{"formula": "NbOsP", "sg": "Pnma", "case": "(210) surface", "xc": "PET-MAD, on structures that it relaxed and DFT didn't", "remark": "on (210), nearest to Nb and Os", "energy barrier for dissociating gaseous N2 on the surface from a machine learning force field (MLFF), with structures optimised by the same model [eV]": 1.21, "dissociation barrier of adsorbed N2 (MLIP, on MLIP-relaxed structures) [eV]": 1.97, "transition-state energy for N2 dissociation (MLIP energies and geometries) [eV]": 1.21}
{"formula": "hexagonal DyCo3B2", "sg": "No. 191", "case": "(10-11) facet", "xc": "PET-MAD (on structures that it relaxed, not DFT)", "energy barrier for dissociating gaseous N2 on the surface from a machine learning force field (MLFF), with structures optimised by the same model [eV]": 0.00, "dissociation barrier of adsorbed N2 (MLIP, on MLIP-relaxed structures) [eV]": 0.85}
{"formula": "o-MoRuP", "case": "(210) facet", "xc": "PET-MAD (on structures that it relaxed, not DFT)", "energy barrier for dissociating gaseous N2 on the surface from a machine learning force field (MLFF), with structures optimised by the same model [eV]": 1.74, "dissociation barrier of adsorbed N2 (MLIP, on MLIP-relaxed structures) [eV]": 2.37}
{"formula": "orthorhombic Re2RuOs2", "sg": "No. 40", "case": "(100) facet", "xc": "PET-MAD, on structures that it relaxed and DFT didn't", "remark": "on (100), nearest to Re", "energy barrier for dissociating gaseous N2 on the surface from a machine learning force field (MLFF), with structures optimised by the same model [eV]": 0.55, "dissociation barrier of adsorbed N2 (MLIP, on MLIP-relaxed structures) [eV]": 1.04, "transition-state energy for N2 dissociation (MLIP energies and geometries) [eV]": 0.55}
{"formula": "tetragonal NdPtSi", "sg": "No. 109", "case": "(112) facet", "xc": "PET-MAD, on structures that it relaxed and DFT didn't", "remark": "on the Si side of (112), nearest to Si", "energy barrier for dissociating gaseous N2 on the surface from a machine learning force field (MLFF), with structures optimised by the same model [eV]": 0.88, "dissociation barrier of adsorbed N2 (MLIP, on MLIP-relaxed structures) [eV]": 1.33, "transition-state energy for N2 dissociation (MLIP energies and geometries) [eV]": 0.88, "co-adsorption energy of neighbouring N2 fragments from a machine-learning interatomic potential at its own optimised geometries [eV]": -0.60}
{"formula": "hexagonal ThRhSn", "sg": "No. 189", "case": "(11-21) facet", "xc": "PET-MAD, on structures that it relaxed and DFT didn't", "remark": "on the RhSn side of (11−21)", "energy barrier for dissociating gaseous N2 on the surface from a machine learning force field (MLFF), with structures optimised by the same model [eV]": 0.00}
{"formula": "orthorhombic CaOs2B2", "sg": "No. 70", "case": "(111) facet", "xc": "PET-MAD, on structures that it relaxed and DFT didn't", "remark": "on (111), nearest to B and Os", "energy barrier for dissociating gaseous N2 on the surface from a machine learning force field (MLFF), with structures optimised by the same model [eV]": 0.06, "dissociation barrier of adsorbed N2 (MLIP, on MLIP-relaxed structures) [eV]": 1.72, "transition-state energy for N2 dissociation (MLIP energies and geometries) [eV]": 0.06, "co-adsorption energy of neighbouring N2 fragments from a machine-learning interatomic potential at its own optimised geometries [eV]": -1.79}
{"formula": "ZrRhAs", "sg": "Pnma", "case": "(210) surface", "xc": "PET-MAD (on structures that it relaxed, not DFT)", "energy barrier for dissociating gaseous N2 on the surface from a machine learning force field (MLFF), with structures optimised by the same model [eV]": 2.09, "dissociation barrier of adsorbed N2 (MLIP, on MLIP-relaxed structures) [eV]": 2.67}